DFT results

[PBEsol ΔSCF on r2SCAN+rVV10 geometries] bare, unpassivated (0001) surface of the α polymorph of Al2O3, C atom (bonded to H, O and 2 C; one of 4 alike) of intact adsorbed Ti(OiPr)4, coverage 0.73 per nm² (remark: its lab check passed, but had no case like this): C 1s XPS binding energy referred to the vacuum level of the surface before adsorption and calibrated to a single measured peak = 291.53 eV
[PBEsol on HSE06 geometries] Si3N4 on polar Al0.25Ga0.75N surfaces, model's only N atom bonded to two Al, one Ga and one Si in the Al0.25Ga0.75N in a stack (remark: atoms' shifts narrowly missed their lab check; one small model of the interface): initial-state N 1s binding-energy shift (relative to the mean line inside the Al0.25Ga0.75N) = 0.45 eV
[scalar-relativistic r2SCAN] isolated neutral Mn–Se diatomic system, lowest electronic state found, spin-unrestricted: net unpaired electron count at an internuclear distance of 2 Å = 5
[scalar-relativistic PBE0] isolated neutral B–Au diatomic system, lowest electronic state found, relative to the separate atoms (remark: not checked against measurements): interaction energy at a separation of 0.5 Å = 632.5 eV, interaction energy at a separation of 0.6 Å = 361.3 eV, interaction energy at a separation of 0.7 Å = 211.5 eV, interaction energy at a separation of 0.8 Å = 122.9 eV, interaction energy at a separation of 0.9 Å = 71.89 eV, interaction energy at a separation of 1 Å = 42.05 eV
[r2SCAN+rVV10] h-boron nitride, tungsten at an interstitial site (remark: the spin is unsure; a lower state may be missing): μ_W in the PAW sphere at defect charge state q = +1 = 0.91 μ_B
[RPBE//r2SCAN+rVV10] dimerized Si0.5Ge0.5(100) (2×1) with one Cl at each end of every dimer, after O adsorption at an areal density of 1.6 atoms per nm², reaction 1/2 O2(g) → O(surface), 1.23 nm² cell (remark: r2SCAN+rVV10 missed its lab check on metals; a rebuilt layer, which a real surface needn't reach; one random arrangement of the alloy): mean reaction energy between zero coverage and this coverage = -2.99 eV, mean differential reaction energy over the coverage step from 0.8 per nm² to this coverage = -2.99 eV
[scalar-relativistic MP2] an isolated pair of neutral N and Cu atoms, lowest electronic state found, relative to the separate atoms (remark: not checked against measurements): interaction energy at a separation of 0.9 Å = 40.73 eV, interaction energy at a separation of 1 Å = 24.04 eV, interaction energy at a separation of 1.1 Å = 13.44 eV, interaction energy at a separation of 1.2 Å = 6.930 eV, interaction energy at a separation of 1.3 Å = 2.983 eV, interaction energy at a separation of 1.4 Å = 0.762 eV
[ωB97M(2)//PBE0-D3(BJ)] gas-phase reaction SbH2(OiPr) → SbH2(OH) + propene (remark: not checked against measurements): reaction enthalpy at 298 K = 68.1 kJ/mol
[RPBE ΔSCF on r2SCAN+rVV10 geometries] W(110) (clean surface), I atom (bonded to 3 W of the surface; one of 2 alike) of reacted SiH2I2 (split into SiH2 (on W) and 2 × I (on W)), coverage 0.88 per nm² (remark: not checked against measurements; other products may be lower): ΔBE(I 3d5/2) vs. I bonded to Si in SiH2I2(g) (adsorbate-free surface work function Φ added) = -1.52 eV
[r2SCAN+rVV10//rev-vdW-DF2] fragmentation of surface-bound CH2NH into surface-bound CH2 and NH on the silicon-terminated (10-11) face of MoSi2 in its hexagonal form (remark: the same calculation in rev-vdW-DF2 missed its lab check): forward barrier Ea,fwd, referenced to the adsorbed reactant = 1.53 eV, apparent activation barrier, referenced to the gas-phase reactant = -0.84 eV
[PBEsol + Boltzmann transport with a constant relaxation time] Pd2BaP2 (space group No. 123), r2SCAN structure (remark: the same calculation in r2SCAN missed its lab check on Hall coefficients for a constant mean free path; so anisotropic that a polycrystal's value can lie far from the mean): ordinary Hall effect (OHE) coefficient in a weak a-axis magnetic field at 295 K (negative for electrons) = 3.64 ×10⁻¹⁰ m³/C, low-field ordinary RH (295 K, H ∥ c) = -1.88 ×10⁻¹⁰ m³/C, ordinary ⟨RH⟩ (295 K, B → 0, orientation average) = 1.80 ×10⁻¹⁰ m³/C
[r2SCAN] low-density amorphous InGaZnO4 (4.75 g/cm³), Ga atom (bonded to 4 O; 3.99 Å from the defect) at interstitial H (charge +1; as a hydroxyl; nearest metals Ga at 2.2 Å, Zn at 2.3 Å, Zn at 2.4 Å, In at 3.1 Å and Ga at 3.1 Å) (remark: such values missed their lab check; a learned potential made the glass; includes a lasting rearrangement of the glass): ⁷¹Ga quadrupole coupling C_Q (eQV_zz/h) = -14.8 MHz, ηQ = 0.71
[PBE0-D3(BJ)//ωB97X-D3(BJ)] gas-phase dissociative ionization e⁻ + 2-C4F8 → CF3CFCFCF2⁺ + F + 2 e⁻, parent molecule: (E)-octafluoro-2-butene: thermodynamic threshold (T = 0 K) = 13.05 eV
[harmonic transition-state theory on RPBE//rev-vdW-DF2] C–H bond cleavage of C5H6* to C5H5* and H* over Al-terminated Al3Ti(110): decadic logarithm of the forward rate coefficient in s⁻¹ at 200 °C = 7.1, decadic logarithm of the forward rate coefficient in s⁻¹ at 300 °C = 8.3, decadic logarithm of the forward rate coefficient in s⁻¹ at 400 °C = 9.2, log10 of the reactive uptake coefficient per gas-surface collision at T = 300 °C = -9.4
[r2SCAN+rVV10] clean Si-Co-Si trilayer-terminated CoSi2(111), surface Co atom (bonded to 7 Si, and to C of the adsorbate; 0.4 Å below the adsorbate-free surface's top heavy atom) beside reacted acetic acid (split into C2H3O (on Co and Si) and OH (on Si)), coverage 0.91 per nm² (remark: other products may be lower): shortest Co–Si bond = 2.26 angstrom, max. Co-Si bond distance = 2.44 angstrom, substrate–adsorbate bond distance d(Co–C) = 1.87 angstrom
[rev-vdW-DF2] H atom transfer from adsorbed CH3CH2CH2CH to the Si-terminated Mo3Si(110) surface, leaving CH3CH2CH2C* (remark: this method missed its lab check): forward barrier Ea,fwd, referenced to the adsorbed reactant = 0.38 eV